cubic Dy₂RhAg (space group Fm3̄m), compare: mixture / BEEF-vdW against the same mixture / formation energy from competing phases (BEEF-vdW) 29 meV/atom
TlGeBr3 (space group Pnma) / r2SCAN+rVV10 / ΔH_f -0.73 eV/atom